Simulation summary

With RPBE//r2SCAN+rVV10, we obtain for the reaction F* + BF2* → BF3 (ligand's removal by a reducing agent's fragment; following BF3 → BF2* + F*; the grafted B is bonded to one Ru of the surface) on clean (0001) surface of Ru (in-plane supercell area 1.01 nm²) (remark: not checked against measurements) a reaction energy (to the separated products) of -1.05 eV, a reaction energy (to the adsorbed products, before desorption) of -0.34 eV and a desorption energy of the gaseous product of -0.70 eV.
With r2SCAN+rVV10//rev-vdW-DF2, we obtain for the H-transfer step from adsorbed CH2CHCH(CH2)O to the Mo(110) surface, CH2CHCH(CH2)O* → CH2CH(O)CHCH* + H* (remark: not checked against measurements) a reaction energy (each species adsorbed separately) of -0.66 eV.
With r2SCAN+rVV10, we obtain for the reaction O-H* + (O)2MoCl3* → (O)3MoCl2* + HCl (later ligand exchange; following O-H* + MoCl5 → O-MoCl4* + HCl and then O-H* + O-MoCl4* → (O)2MoCl3* + HCl; the grafted Mo is bonded to two O of the surface) on amorphous SiO2 with 4.1×10¹⁴ OH/cm² (in-plane supercell area 1.45 nm²) (remark: not checked against measurements; one patch of a glass that a learned potential made) a reaction energy (to the separated products) of 1.07 eV, a reaction energy (to the adsorbed products, before desorption) of 0.78 eV and a desorption energy of the gaseous product of 0.28 eV.